Simulation summary

| Crystal | Symmetry | Method | Result |
|---|---|---|---|
| C28H30N4NiO8 | P-1 | r²SCAN+rVV10 | C 2p orbital occupancy per atom 2.7; normalized first moment of the occupied C 2p projected density of states about the VBM -5.36 eV; O 2p orbital occupancy per atom 4.8; normalized first moment of the occupied O 2p projected density of states about the VBM -4.08 eV |
| Pd2SnBi | Pmmn | r2SCAN | Pd 4d orbital occupancy per atom 9.3; normalized first moment of the occupied Pd 4d projected density of states about EF -3.35 eV; Sn 5s orbital occupancy per atom 1.5; normalized first moment of the occupied Sn 5s projected density of states about EF -7.55 eV; Sn 5p orbital occupancy per atom 2.4; normalized first moment of the occupied Sn 5p projected density of states about EF -3.23 eV |
| Ag₂AsAuTe₄ | P2/m | r²SCAN+rVV10 | As 4p orbital occupancy per atom 3.0; normalized first moment of the occupied As 4p projected density of states about EF -4.01 eV; Te 5s orbital occupancy per atom 1.9; normalized first moment of the occupied Te 5s projected density of states about EF -11.55 eV; Te 5p orbital occupancy per atom 4.3; normalized first moment of the occupied Te 5p projected density of states about EF -3.19 eV |
| TlPmGeS4 | P21/m | r²SCAN+rVV10 | Tl 6s orbital occupancy per atom 1.9; normalized first moment of the occupied Tl 6s projected density of states about the VBM -3.73 eV; Tl 6p orbital occupancy per atom 0.8; Pm 5d orbital occupancy per atom 1.7; Ge 4s orbital occupancy per atom 1.1; normalized first moment of the occupied Ge 4s projected density of states about the VBM -9.92 eV |
| Hf2MnGa | P4/mmm | r2SCAN | Ga 4p orbital occupancy per atom 2.4; normalized first moment of the occupied Ga 4p projected density of states about EF -3.27 eV |
| Ag2BiAlSe4 | Pmn21 | r²SCAN+rVV10 | Se 4p orbital occupancy per atom 4.7; normalized first moment of the occupied Se 4p projected density of states about the VBM -2.69 eV |
| ScV3O9 | C2/c | r2SCAN | Sc 3d orbital occupancy per atom 1.1; normalized first moment of the occupied Sc 3d projected density of states about the VBM -2.50 eV; V 3d orbital occupancy per atom 2.9; normalized first moment of the occupied V 3d projected density of states about the VBM -3.07 eV; O 2p orbital occupancy per atom 4.8; normalized first moment of the occupied O 2p projected density of states about the VBM -1.97 eV |
| CuCoFeF6 | P42nm | r²SCAN+U | F 2p orbital occupancy per atom 5.7; normalized first moment of the occupied F 2p projected density of states about the VBM -5.46 eV |
| Cd2PdBr8 | C2/m | r²SCAN+rVV10 | Cd 4d orbital occupancy per atom 10; normalized first moment of the occupied Cd 4d projected density of states about the VBM -7.40 eV; Pd 4d orbital occupancy per atom 8.6; normalized first moment of the occupied Pd 4d projected density of states about the VBM -3.50 eV; Br 4p orbital occupancy per atom 5.4; normalized first moment of the occupied Br 4p projected density of states about the VBM -1.72 eV |
| Al2C | P63/mmc | r2SCAN | Al 3p orbital occupancy per atom 1.7; C 2p orbital occupancy per atom 3.9; normalized first moment of the occupied C 2p projected density of states about the VBM -4.00 eV |
| As₂AuSn₃ | Immm | r2SCAN | As 4s orbital occupancy per atom 1.7; normalized first moment of the occupied As 4s projected density of states about EF -10.72 eV; As 4p orbital occupancy per atom 3.6; normalized first moment of the occupied As 4p projected density of states about EF -3.19 eV |
| CaO₈Sb₂V | Cmmm | r²SCAN+U | O 2p orbital occupancy per atom 5.0; normalized first moment of the occupied O 2p projected density of states about the VBM -3.49 eV |
| AgBF₆Rb₂ | P1 | r2SCAN | F 2p orbital occupancy per atom 5.6; normalized first moment of the occupied F 2p projected density of states about the VBM -4.32 eV |
| LaNa₂S₄Y | P2/m | r2SCAN | La 5d orbital occupancy per atom 1.8; La 4f orbital occupancy per atom 0.2; normalized first moment of the occupied La 4f projected density of states about the VBM -0.74 eV; Y 4d orbital occupancy per atom 1.7; S 3p orbital occupancy per atom 4.9; normalized first moment of the occupied S 3p projected density of states about the VBM -1.25 eV |
| C₂₀H₆F₁₂O₁₂S₄ | P1̄ | r²SCAN+rVV10 | C 2p orbital occupancy per atom 2.4; normalized first moment of the occupied C 2p projected density of states about the VBM -5.71 eV; H 1s orbital occupancy per atom 0.7; normalized first moment of the occupied H 1s projected density of states about the VBM -5.83 eV; O 2p orbital occupancy per atom 4.5; normalized first moment of the occupied O 2p projected density of states about the VBM -4.89 eV |
| MnNdSi₂ | Cmcm | r2SCAN | Nd 5d orbital occupancy per atom 2.4; normalized first moment of the occupied Nd 5d projected density of states about EF -2.65 eV; Mn 3d orbital occupancy per atom 5.7; normalized first moment of the occupied Mn 3d projected density of states about EF -2.67 eV; Si 3p orbital occupancy per atom 3.0; normalized first moment of the occupied Si 3p projected density of states about EF -3.56 eV |
| LaO₁₂Y₇ | C2/c | r2SCAN | O 2p orbital occupancy per atom 4.9; normalized first moment of the occupied O 2p projected density of states about the VBM -1.35 eV |
| Cl₆H₅O₂Sb | C2/c | r²SCAN+rVV10 | Sb 5s orbital occupancy per atom 1.3; normalized first moment of the occupied Sb 5s projected density of states about the VBM -10.14 eV; Sb 5p orbital occupancy per atom 1.4; normalized first moment of the occupied Sb 5p projected density of states about the VBM -3.94 eV; O 2p orbital occupancy per atom 4.9; normalized first moment of the occupied O 2p projected density of states about the VBM -5.15 eV |
| Ag₆GaSn | P4/mmm | r2SCAN | Sn 5s orbital occupancy per atom 1.7; normalized first moment of the occupied Sn 5s projected density of states about EF -7.41 eV; Sn 5p orbital occupancy per atom 3.1; normalized first moment of the occupied Sn 5p projected density of states about EF -3.33 eV |
| SbSeSn | R3̄m | r²SCAN+rVV10 | Sn 5s orbital occupancy per atom 1.7; normalized first moment of the occupied Sn 5s projected density of states about the VBM -6.95 eV; Sn 5p orbital occupancy per atom 2.0; Sb 5s orbital occupancy per atom 1.7; normalized first moment of the occupied Sb 5s projected density of states about the VBM -9.94 eV; Sb 5p orbital occupancy per atom 3.2 |
| Pd₆Pt₂W | C2/m | r2SCAN | W 5d orbital occupancy per atom 4.6; normalized first moment of the occupied W 5d projected density of states about EF -3.72 eV; Pd 4d orbital occupancy per atom 9.2; normalized first moment of the occupied Pd 4d projected density of states about EF -2.96 eV; Pt 5d orbital occupancy per atom 8.9; normalized first moment of the occupied Pt 5d projected density of states about EF -3.50 eV |
| AsCrGaO₆ | P4₂nm | r²SCAN+U | As 4s orbital occupancy per atom 0.7; normalized first moment of the occupied As 4s projected density of states about the VBM -10.25 eV; As 4p orbital occupancy per atom 1.2; normalized first moment of the occupied As 4p projected density of states about the VBM -6.28 eV; O 2p orbital occupancy per atom 4.9; normalized first moment of the occupied O 2p projected density of states about the VBM -3.47 eV |
| Cl₄InTl | I4₁/amd | r²SCAN+rVV10 | Tl 6s orbital occupancy per atom 2.0; normalized first moment of the occupied Tl 6s projected density of states about the VBM -2.40 eV; Tl 6p orbital occupancy per atom 0.7; In 5s orbital occupancy per atom 0.8; normalized first moment of the occupied In 5s projected density of states about the VBM -6.48 eV; In 5p orbital occupancy per atom 1.3 |
| Y4PdGe3 | Pmm2 | r2SCAN | Y 4d orbital occupancy per atom 2.0; normalized first moment of the occupied Y 4d projected density of states about EF -2.02 eV; Pd 4d orbital occupancy per atom 9.2; normalized first moment of the occupied Pd 4d projected density of states about EF -3.38 eV; Ge 4s orbital occupancy per atom 1.4; normalized first moment of the occupied Ge 4s projected density of states about EF -8.62 eV |